| Crystal | Space group | Case | Theory | Result |
|---|---|---|---|---|
| LaNiCu11 | P-1 | neutral H interstitial, 26-atom cell | HSE06 hybrid DFT | density of electronic states g(E) within roughly 0.4 eV on either side of the Fermi level 0.266 states/eV per atom |
| ScZrZn3 | - | thin (010)-oriented layer, roughly 13 angstroms thick, using the ordered phase's crystallographic axes, outermost scandium atoms replaced by magnesium | r2SCAN meta-GGA | density of electronic states g(E) within roughly 0.2 eV on either side of the Fermi level 0.577 states/eV per atom |